DFT results

r²SCAN gives a Zn atom (neighbours O at 1.91, 1.93 and 2.01 Å; nearest metal Zn at 2.90 Å; 2.15 Å from the defect) at an O vacancy with one H 3.5 Å away (charge 0; as H on metal; the missing O was bonded to 1 In, 1 Ga and 2 Zn; the metals nearest to the vacant site are Zn at 1.6 Å, Ga at 2.1 Å, Zn at 2.2 Å, Zn at 2.2 Å and Zn at 3.6 Å) in amorphous-phase InGaZnO4 (remark: not checked against measurements; a learned potential made the glass; the isotropic part lacks core polarization; this form is never the stable one in HSE06) a ⁶⁷Zn isotropic hf coupling of 15.5 MHz, a ⁶⁷Zn HFC tensor principal value of least magnitude of 12.5 MHz, a ⁶⁷Zn hyperfine coupling Ayy (intermediate-magnitude principal value) of 13.7 MHz and a principal ⁶⁷Zn HFCC (largest in magnitude) of 20.4 MHz.